Simulation summary

With optB88-vdW//rev-vdW-DF2, we obtain for the reaction NH3* + I* → NH2* + HI* on Si-terminated MnP-type RhSi(011) (axes b < a < c) (remark: the same calculation in rev-vdW-DF2 missed its lab check) a barrier height from the separately adsorbed reactants of 1.33 eV.
With rev-vdW-DF2, we obtain for the reaction NH3* + F* → NH2* + HF* on Ni-terminated δ-Ni2Si(100) (axes b < a < c) (remark: this method missed its lab check) a barrier height from the separately adsorbed reactants of 1.14 eV.
With optB88-vdW//rev-vdW-DF2, we obtain for *CH₃NCCH₂ + *O → *CH₂CNCH₂ + *OH on Cu(111) (remark: the same calculation in rev-vdW-DF2 missed its lab check) a barrier height from the separately adsorbed reactants of 0.69 eV.
Calculations on the reaction MoF6* + SiH3* → MoF5* + SiH3F* on Si-terminated Mo3Si(110) with r2SCAN+rVV10//rev-vdW-DF2 (remark: the same calculation in rev-vdW-DF2 missed its lab check; DFT didn't follow the whole path; further bonds break past the saddle) yield a barrier height from the separately adsorbed reactants of 0.58 eV.
With optB88-vdW//rev-vdW-DF2, we obtain for C₆H₆* + O* → cyclo[CCHCHCHCHCH]* + OH* on the Ir(211) surface (remark: the same calculation in rev-vdW-DF2 missed its lab check) a barrier height from the separately adsorbed reactants of 1.86 eV.
Calculations on the step Rh(CH₂CHCH₂)₃* + O* → Rh(CH₂CHCH₂)₂(CH₂CHCH)* + OH* on Rh(111) with a preadsorbed O coverage of 10.2 nm⁻² (slab area 1.57 × 10⁻¹⁴ cm² per cell) with RPBE//rev-vdW-DF2 yield a barrier height from the separately adsorbed reactants of 1.71 eV.
With rev-vdW-DF2, we obtain for the NH₃(a) + Br(a) → NH₂(a) + HBr(a) step on a β-Mo₂N(001) slab with both Mo and N in the terminating layer (remark: this method missed its lab check; the program warned about an electronic state) a barrier height from the separately adsorbed reactants of 2.01 eV.
With r2SCAN+rVV10//rev-vdW-DF2, we obtain for the surface reaction RuF₅(ads) + SiH₃(ads) → RuF₄(ads) + SiH₃F(ads) on the Ru/Si-terminated (110) surface of CsCl-type RuSi (remark: the same calculation in rev-vdW-DF2 missed its lab check; the saddle has no imaginary mode on a rigid slab; further bonds break past the saddle) a barrier height from the separately adsorbed reactants of 1.19 eV.